HSE06 ΔSCF on r²SCAN+rVV10 geometries run on α-cristobalite SiO2(101) with 4.9 single silanols per nm², Si atom (in C4H15HfN2O3Si; bonded to H, O and 2 N) of the adsorbed product of the step Hf-O-H* + SiH(NMe2)3 → Hf-O-SiH(NMe2)2* + HNMe2 (earlier: HfCl4 binds at O-H and loses Cl as HCl, then H2O replaces the grafted group's Cl with OH, releasing HCl (three times)), coverage 0.61 per nm² (remark: not checked against measurements; the product may have lower forms) finished: core-level Si 2p3/2 binding-energy shift (relative to Si bonded to H and 3 N in gaseous SiH(NMe2)3) = 1.01 eV